Simulation summary

When the pre-reaction complex of the gas-phase ligand exchange CuCl + SiH$_{2}$Cl$_{2}$ → CuH + SiHCl$_{3}$ (singlet spin state) is calculated with ωB97M-V//ωB97X-D3(BJ) (remark: not checked against measurements), the enthalpy at 298 K relative to the separated reactants is -80.1 kJ/mol.
When Gd-doped zinc-blende Al$_{0.83}$Sc$_{0.17}$N (16.7% of cations replaced) (σ = 0, single SQS configuration, Al$_{32}$Sc$_{8}$Gd$_{8}$N$_{48}$) is calculated with r2SCAN+rVV10, the mean Bader charge of Al is 2.48 e, the mean Bader charge of Sc is 1.85 e, the mean Bader charge of Gd is 1.83 e and the mean Bader charge of N is -2.27 e.